Q: What does LDA give for LiBiZr2Se6 (Pmm2) (at 0.5 GPa) (remark: doubtful: the gap is so narrow that the bands may be inverted)?
A: The CBM effective mass is 0.59 m₀.